Task: estimate the r2SCAN meta-GGA result for ScNaTe2 (No. 166).
Answer: high-frequency dielectric constant 7.98

Task: estimate the r2SCAN meta-GGA result for In2TlNaSe4 (No. 97).
Answer: high-frequency dielectric constant 7.42

Q: What does r2SCAN meta-GGA give for InF3 (R-3c)?
A: The high-frequency dielectric constant is 2.23, the frequency of the lowest-lying optic mode at the zone centre is 119 1/cm and the highest zone-centre vibrational frequency including the LO shift is 602 1/cm.

Q: What does r2SCAN meta-GGA give for aluminum orthotantalate (No. 113)?
A: The high-frequency dielectric constant is 4.33, the frequency of the lowest-lying optic mode at the zone centre is 129 1/cm, the highest zone-centre vibrational frequency including the LO shift is 894 1/cm and the average polar-mode frequency ⟨ω⟩ is 190 1/cm.

Task: estimate the HSE06 hybrid DFT result for Li2TiB2O6 (No. 148).
Answer: high-frequency dielectric constant 3.48, frequency of the lowest-lying optic mode at the zone centre 162 1/cm and highest zone-centre vibrational frequency including the LO shift 1431 1/cm

Q: What does r2SCAN meta-GGA give for thorium nitride bromide (No. 129) (remark: relaxed again to a c axis 8% longer than its try's)?
A: The high-frequency dielectric constant is 5.38 and the frequency of the lowest-lying optic mode at the zone centre is 70 1/cm.

Q: What does r2SCAN meta-GGA give for NaNdTi2O6 (P-1)?
A: The high-frequency dielectric constant is 5.60, the frequency of the lowest-lying optical mode is 55 1/cm, the highest zone-centre vibrational frequency including the LO shift is 871 1/cm, the max. principal BEC of Ti is 8.14 e and the refractive index for light polarised along the slowest principal axis is 2.39.

Task: estimate the r2SCAN meta-GGA result for KPaO3 (Pm-3m).
Answer: high-frequency dielectric constant 4.11, frequency of the lowest-lying optical mode 107 1/cm, highest zone-centre vibrational frequency including the LO shift 726 1/cm and K vibrational wavenumber (in phase with its own images) 113 1/cm